Calculated properties

When BN (space group P63mc) (wurtzite structure, in tension along [0001], other stresses relaxed) is calculated with r2SCAN, the distance between the B-N neighbours that the load stretches most (at 10% tensile strain) is 1.823 Å and the distance between the B-N neighbours that the load stretches most (at 12.5% tensile strain) is 2.028 Å.